crystal & symmetry & system & method & remark & magnetic moment per atom [μB/atom] \\
\hline
Fe$_{2}$Ni$_{9}$Sn & P4/mmm & - & DFT-r2SCAN & - & 0.95 \\
Au$_{4}$Mo & C2/m & +2% (010) biaxial strain & r2SCAN+SOC & - & 0.00 \\
Mn$_{7}$N$_{2}$Pd & P4/mmm & - & DFT-PBEsol & not the ground state; doubtful & 0.67 \\
CoFePt & P6$_{3}$/mmc & pressurized to 4.5 GPa & DFT-r2SCAN & - & 1.71 \\